First-principles data

crystal	space group	system	functional	surface energy per unit area [J m-2]	observed
(021)-oriented Pt1 S2 Y4 surface	Cmcm, No. 63	-	r2SCAN meta-GGA	1.0	-
(11-21)-oriented Ba1 Pd3 Sn2 surface	P6mm, No. 183	-	r2SCAN meta-GGA	0.7	-
(510)-oriented Au3 Cu7 surface	C2/m, No. 12	-	r2SCAN meta-GGA	1.3	-
(210)-oriented S3 Sr2 Zn1 surface	Pnma, No. 62	-	r2SCAN meta-GGA	0.5	-
Ga4Sb3As	I-42m	(102) surface	r2SCAN meta-GGA	0.6	-
(001)-oriented Ba5 O11 Ru2 surface	C2/c, No. 15	-	r2SCAN meta-GGA	0.7	-
Zn(N3)2	P21/c	(012) surface	r2SCAN+rVV10	0.3	-
(111)-oriented Fe3 Ir5 surface	Cmmm, No. 65	-	r2SCAN meta-GGA	2.7	-
CaGa2Te4	I422	(310) surface	r2SCAN+rVV10	0.5	-
(102)-oriented La2 Ni4 Si3 Zn1 surface	P-4m2, No. 115	without spin polarization	r2SCAN meta-GGA	1.4	-
(21-30)-oriented 2H-carborundum surface	P6_3mc, No. 186	-	r2SCAN meta-GGA	2.8	SiC (hexagonal, P63mc): mean surface energy 3 J/m²
(110)-oriented K2 Te2 Zn1 surface	Ibam, No. 72	-	r2SCAN+rVV10	0.3	-